Computed values

alpha-alumina (R3̄c, no. 167), C_Al defect, total magnetic moment 1 μB for q = +2 and 0 μB for q = +1 by DD-r2SCAN (remark: such barriers missed their lab check, and real ones can be far lower) -> Marcus barrier for valence-band hole capture by the +1 charge state 0.00 eV
bare Ge(100) surface with buckled (asymmetric) dimers ordered p(2×2), reaction AlMe2(OiPr) → AlMe(OiPr)* + Me* (dissociative adsorption), surface supercell of 1.28 nm² by r2SCAN+rVV10 (remark: not checked against measurements) -> adsorption energy before reaction (negative if bound) -2.06 eV, ΔE_rxn from the separated reactants to the product -2.02 eV, reaction energy at the most stable site found, from separated reactants to product -2.41 eV
cubic zirconium nitride (Fm3̄m, no. 225), Sc_Zr at the (111) CTB with a cation twin plane by r²SCAN -> Bader charge of Sc at the site nearest the fault plane 1.67 e, distance between scandium and its closest atom, for Sc on the site nearest the fault plane 2.341 Å, Bader charge on Sc in the bulk-like region far from the fault 1.78 e, distance between Sc and its closest neighboring atom, far from the fault 2.265 Å, relaxation volume at a bulk-like site far from the fault plane -1.5 Å3
amorphous InGaZnO_x (In/Ga/Zn molar ratio 1/2/1), In atom (bonded to 6 O at 2.06 to 2.34 Å), defect-free, melt-quenched sample 7 by r²SCAN (remark: such values missed their lab check, which had only other elements; a learned potential made the glass) -> QCC C_Q for In-115 218 MHz, EFG tensor asymmetry 0.79
reaction SiH3CH3* → CH3* + SiH3* on Si-terminated IrSi(011) (axes b < a < c) precovered with 4.4 PF3 per nm², A = 1.57 nm² by harmonic transition-state theory on r2SCAN+rVV10//rev-vdW-DF2 (remark: the same calculation in rev-vdW-DF2 missed its lab check on clean surfaces' barriers) -> log10 of the rate constant of the forward reaction in s⁻¹ at 200 °C -7.1, log10 of the rate constant of the forward reaction in s⁻¹ at 300 °C -4.1, log10 of the rate constant of the forward reaction in s⁻¹ at 400 °C -2.0, base-10 logarithm of the reaction probability per incident gas molecule at 300 °C, if not blocked by the layer -16.8
gaseous IrCp(C2H4), name: (cyclopentadienyl)(ethylene)iridium by binary-encounter-Bethe (BEB) theory on G0W0 levels//ωB97X-D3(BJ) (remark: not checked against measurements) -> total electron-impact ionization cross section at the peak 26.6 Å², energy of the electron-impact ionisation cross-section maximum 68 eV
HfO2 (Pca21), F on O's site next to Si on Hf's site, charge +1, at a 3-fold site of O, C1 symmetry, atom: the defect's Si, with 4 O and 1 Hf as neighbours by r²SCAN -> Einstein wavenumber ν̃_E in the stiffest direction with the remaining atoms held fixed 720 cm⁻¹, Einstein wavenumber along the intermediate principal axis (all other atoms fixed) 651 cm⁻¹, lowest principal Einstein frequency of the atom with the rest of the lattice held fixed 519 cm⁻¹
monoclinic gallium oxide, Sr_Ga defect, charge +1, spin 1, on the Ga site with 6 O at a mean 2.00 Å, about Cs symmetry, nucleus: Ga with 6 O at 1.93 to 2.07 Å, 2.07 Å from the atom with the most spin, mean of 2 alike by r2SCAN on HSE06 geometries (remark: a lower, rearranged state exists) -> CQ(⁶⁹Ga) 13.4 MHz, net spin within the atom's Voronoi cell -0.003 electrons
monoclinic ZrO2 (P21/c), Ni on Zr's site, charge +2, spin 1, about C1 symmetry, nucleus: O with 3 Zr at 2.06 to 2.14 Å, 4.73 Å from the atom with the most spin by HSE06 (remark: a lower, rearranged state exists) -> ¹⁷O principal hyperfine coupling constant (smallest in magnitude) 0.82 MHz, intermediate-magnitude principal value of the ¹⁷O hyperfine tensor 1.01 MHz, ¹⁷O A-tensor eigenvalue of largest magnitude -16.0 MHz, core correction A1c to the ¹⁷O Fermi-contact hyperfine coupling 4.74 MHz
cubic hafnium carbide (Fm3̄m, no. 225), Cr_Hf defect, rich limits from the elemental reference phases or the onset of spontaneous vacancy formation, neglecting secondary compound phases by PBEsol on r2SCAN geometries (remark: not checked against measurements) -> solution energy of Cr under Hf-rich conditions, relative to bulk Cr 2.73 eV, solution energy of Cr under C-rich conditions, relative to bulk Cr 1.51 eV
aqueous equilibrium [TaO(C₆H₄O₂)(OH)₂(H₂O)]⁻ + C₆H₆O₂ ⇌ [Ta(C₆H₄O₂)₂(OH)₂]⁻ + 2 H₂O, ligand, in any protonation state: catecholate by PBE0-D3(BJ)/SMD//B3LYP-D4 with no outer waters (remark: not checked against measurements, and ωB97M-V/SMD's mean absolute error on binding constants is 9.3 log units) -> decimal logarithm of the equilibrium constant K at 25 °C 8.2
aluminum substituted for silicon at the coherent interface between C54-phase TiSi₂(001) and oxygen-terminated alpha-quartz SiO₂(0001), substituting on the most open Si site, one solute atom per 0.59 nm², matched at 1:1 surface cells, rotated by 0.1°, SiO2 strained by -2.9% and -3.4%, with a the shortest axis and c the longest by r²SCAN (remark: not checked against measurements; an idealized interface, with no sites tried inside the SiO2) -> energy change on moving the solute from a substitutional site in bulk TiSi₂ to the segregation site -0.30 eV
2H-phase MoS₂ (P63/mmc) with 1.56% N-for-S substitution (dopant concentration 5.8×10²⁰ cm⁻³), layered bulk crystal, periodic neutral dopants, pristine r2SCAN+rVV10 cell, no SOC by TASK on r2SCAN+rVV10 geometries (remark: not checked against measurements) -> EV(doped) − EV(undoped) with the host cores aligned 0.140 eV, valence-band-edge spectral weight after doping 84 %, percentage contribution of nitrogen to the valence band maximum (VBM) 4.2 %, CBM shift upon doping, with host-core alignment 0.040 eV, fraction of spectral weight preserved at the conduction band edge 95 %, fraction of the conduction band edge state on nitrogen 0.1 %
AlN, layered hexagonal, buckling suppressed by constraint, Zr dopant on 6.25% and compensating V_cation on 2.08% of cation sites, εxx = εyy = -2% referred to the wurtzite phase's (0001) plane, one SQS realization, Al₄₄Zr₃N₄₈ by r2SCAN+rVV10 -> crystal volume per cation-sublattice site 18.85 Å3, ratio of the c to the a lattice parameter 1.481, mean biaxial stress (tension positive) -42.2 GPa
free-standing (011) slab of polar orthorhombic (Pca21) Hf₀.₅Zr₀.₅O₂ with 8 cation layers, polarization along the c axis, alternating Hf/Zr layers, coverage of 1 H₂O per 37 Å² on each surface by r2SCAN+rVV10 (remark: not checked against measurements; includes the effect of the field from its faces' net charge; it may have no barrier to the lower form; only metastable) -> excess energy over the most stable geometry identified for the same slab 31 meV per cation
amorphous In-Ga oxide (In:Ga = 2:1), O atom (bonded to 3 In; 3.50 Å from the defect) at interstitial H (charge +1; as a hydroxyl; nearest metals In at 2.3 Å, Ga at 2.4 Å, Ga at 2.7 Å, In at 3.0 Å and In at 3.2 Å) by LAK on r2SCAN geometries (remark: such values missed their lab check; a learned potential made the glass) -> ¹⁷O NMR quadrupolar coupling parameter C_Q 5.10 MHz